Calculated properties

## SrCaSn2O6 (strontium calcium tin oxide) (#225)
r²SCAN results
CBM effective mass: 0.22 m0

## GeSb2Se4 (#160)
SevenNet-l3i5 (machine-learned potential) results
remark: doubtful: it includes the strain energy of another functional's geometry
formation energy: -0.24 eV/atom

## ZrSeF2 (#123), substitutional Ti on the Zr site, 1-in-8 replacement
r²SCAN results
theoretical widest band gap in the vicinity of the Fermi level: 0.540 eV
theoretical E_gap (HOMO-LUMO): 0.540 eV

## Ga2AlP3 (gallium aluminum phosphide) (#156), neutral vacant Al site, 24-atom simulation cell
LDA results
remark: doubtful
cell spin magnetic moment: 0.000 μB
maximum spin magnetic moment on a single atom: 0.000 μB

## Sc4YN5 (C2/m), (100) surface, 18.8 Å film
r²SCAN results
VBM depth below vacuum: 3.88 eV

## SnSi5 (tin silicide) (#156)
r²SCAN results
lattice parameter a: 3.976 Å
unit-cell edge length c: 9.779 Å
volumetric mass density: 3.214 g cm⁻³
average distance from each atom to its closest neighbor: 2.386 Å
closest contact distance among atoms other than hydrogen: 2.339 Å

## ScGaAlN3 (scandium gallium aluminum nitride) (#156), (11-20) surface plane, 6.4 Å thick layer
r²SCAN results
surface formation energy: 1.70 J/m2

## AuHO2 (Pmn21)
GGA-PBE results
volumetric mass density: 9.204 g cm⁻³
average distance from each atom to its closest neighbor: 1.426 Å
lattice parameter a: 3.593 Å
b: 4.463 Å
unit-cell edge length c: 5.175 Å
mean separation ⟨d⟩ between gold and its 6 closest neighbors: 2.225 Å